First-principles data

## AlGa in C2/m, 2 + 2 superlattice
r²SCAN results
mean distance from Ga to its 8 nearest neighbours: 2.793 Å
mean distance from Al to its 8 nearest neighbours: 2.771 Å